- amorphous InGaZnO4 (a-InGaZnO4), O atom (bonded to 1 In and 3 Zn; 3.43 Å from the defect) at an O vacancy (charge +2; the missing O was bonded to 3 In and 1 Zn; nearest metals In at 2.2 Å, Zn at 2.3 Å, In at 2.4 Å, In at 2.6 Å and Ga at 3.1 Å): LAK on r2SCAN geometries (remark: such values missed their lab check; a learned potential made the glass) NQCC C_Q for ¹⁷O -1.36 MHz
- amorphous In-Ga-Zn oxide (In:Ga:Zn = 2:1:1), O atom (bonded to 2 In and 1 Ga; 2.94 Å from the defect) at an O vacancy holding two H (charge 0; as two H on metals; the missing O was bonded to 4 In; nearest metals In at 1.9 Å, In at 2.4 Å, In at 2.6 Å, In at 3.5 Å and In at 3.6 Å): r²SCAN (remark: such values missed their lab check; a learned potential made the glass; includes a lasting rearrangement of the glass) NQCC C_Q for ¹⁷O 5.82 MHz, electric field gradient asymmetry parameter 0.49
- amorphous phase of In-Ga-Zn-O with 5:1:6 cation stoichiometry, O atom (bonded to 3 In and 1 Zn; 2.99 Å from the defect) at interstitial H (charge +1; as a hydroxyl; nearest metals Zn at 2.5 Å, In at 2.5 Å, Ga at 2.6 Å, Zn at 2.7 Å and Zn at 3.0 Å): r²SCAN (remark: such values missed their lab check; a learned potential made the glass; includes a lasting rearrangement of the glass) NQCC C_Q for ¹⁷O -2.19 MHz, electric field gradient asymmetry parameter 0.89
- amorphous In-Ga oxide (In:Ga = 1:1), O atom (bonded to 3 In and 1 Ga at 1.91 to 2.27 Å), defect-free, quenched sample 2: LAK on r2SCAN geometries (remark: such values missed their lab check; a learned potential made the glass) NQCC C_Q for ¹⁷O -0.97 MHz
- amorphous indium gallium oxide with an atomic In:Ga ratio of 1:2, O atom (bonded to 2 In and 1 Ga at 1.87 to 2.09 Å), defect-free quenched configuration #2: LAK on r2SCAN geometries (remark: such values missed their lab check; a learned potential made the glass) NQCC C_Q for ¹⁷O 4.65 MHz
- amorphous phase of In-Ga-Zn-O with 1:3:6 cation stoichiometry, O atom (bonded to 1 Ga and 3 Zn at 1.90 to 2.21 Å), defect-free quenched configuration #3: r2SCAN with semicore states (remark: such values missed their lab check; a learned potential made the glass) NQCC C_Q for ¹⁷O 4.64 MHz
- amorphous gallium zinc oxide with an atomic Ga:Zn ratio of 1:2, O atom (bonded to 1 Ga and 2 Zn; 2.95 Å from the defect) at interstitial H (charge +1; as a hydroxyl; nearest metals Zn at 2.3 Å, Ga at 2.4 Å, Ga at 2.8 Å, Zn at 3.0 Å and Zn at 3.1 Å): r²SCAN (remark: such values missed their lab check; a learned potential made the glass; includes a lasting rearrangement of the glass) NQCC C_Q for ¹⁷O 4.67 MHz, electric field gradient asymmetry parameter 0.12
- amorphous phase of In-Ga-Zn-O with 3:1:2 cation stoichiometry, O atom (bonded to 2 In, 1 Ga and 1 Zn; 3.30 Å from the defect) at an O vacancy holding one H (charge -1; as H on metal; the missing O was bonded to 3 In and 1 Zn; nearest metals In at 1.7 Å, In at 2.1 Å, In at 2.5 Å, In at 2.7 Å and Zn at 3.7 Å): HSE06 on r2SCAN geometries (remark: such values missed their lab check; a learned potential made the glass; it may ionize in a larger cell; metals trap two of the electrons, and in HSE06 such forms are almost never as stable as charge +1) NQCC C_Q for ¹⁷O 3.25 MHz
- amorphous Ga2O3, O atom (neighbours Ga at 1.87 Å (which has 4 O), Ga at 1.88 Å (4 O), Ga at 1.92 Å (4 O); 3.11 Å from the defect) at an O vacancy holding one H (charge +1; as H on metal; the missing O was bonded to 3 Ga; nearest metals Ga at 1.9 Å, Ga at 2.2 Å, Ga at 2.3 Å, Ga at 3.3 Å and Ga at 3.7 Å): LAK on r2SCAN geometries (remark: such values missed their lab check; a learned potential made the glass) NQCC C_Q for ¹⁷O 4.82 MHz, electric field gradient asymmetry parameter 0.53
- amorphous phase of In-Ga-Zn-O with 1:1:2 cation stoichiometry, O atom (of a hydroxyl; neighbours Ga at 1.85 Å (which has 4 O), In at 2.36 Å (4 O), In at 2.44 Å (5 O); H at 0.984 Å; 0.98 Å from the defect) at interstitial H (charge -1; as a hydroxyl; nearest metals Ga at 2.4 Å, In at 2.7 Å, In at 2.8 Å, Zn at 3.0 Å and In at 3.0 Å): HSE06 on r2SCAN geometries (remark: such values missed their lab check; a learned potential made the glass; it may ionize in a larger cell; metals trap two of the electrons, and in HSE06 such forms are almost never as stable as charge +1; includes a lasting rearrangement of the glass) NQCC C_Q for ¹⁷O -5.65 MHz, electric field gradient asymmetry parameter 0.52
- amorphous In-Ga-Zn oxide (In:Ga:Zn = 1:1:4), O atom (of a hydroxyl; neighbours Zn at 2.06 Å (which has 3 O), In at 2.27 Å (6 O), In at 2.34 Å (6 O); H at 0.968 Å; 0.97 Å from the defect) at interstitial H (charge -1; as a hydroxyl; nearest metals Zn at 2.3 Å, In at 2.6 Å, Ga at 2.7 Å, In at 2.8 Å and Ga at 2.8 Å): r²SCAN (remark: such values missed their lab check; a learned potential made the glass; it may ionize in a larger cell; metals trap two of the electrons, and in HSE06 such forms are almost never as stable as charge +1) NQCC C_Q for ¹⁷O -6.34 MHz, electric field gradient asymmetry parameter 0.57
- amorphous indium zinc oxide with an atomic In:Zn ratio of 1:1, O atom (bonded to 3 In and 1 Zn; 3.53 Å from the defect) at interstitial H (charge +1; as a hydroxyl; nearest metals In at 2.6 Å, Zn at 2.6 Å, In at 2.7 Å, In at 2.9 Å and In at 3.0 Å): HSE06 on r2SCAN geometries (remark: such values missed their lab check; a learned potential made the glass; includes a lasting rearrangement of the glass) NQCC C_Q for ¹⁷O 3.35 MHz